manganese at the Σ9 (221)[1-10] symmetric tilt grain boundary in fcc copper, solute coverage of one atom per 0.77 nm² | PBEsol (remark: only its sign in r2SCAN was checked against measurements) | Rice-Wang ΔW<sub>sep</sub> per solute, most favorable free-surface site on either side of the fracture (< 0 embrittling): 0.08 eV
isolated neutral B–Ni atom pair, b = 0 trajectory on the lowest electronic state found, as a function of relative translational energy | scalar-relativistic PBE0 (remark: not checked against measurements) | minimum interatomic separation R<sub>min</sub> in a collision at 1000 eV: 0.3178 Å | minimum interatomic separation R<sub>min</sub> in a collision at 3000 eV: 0.1959 Å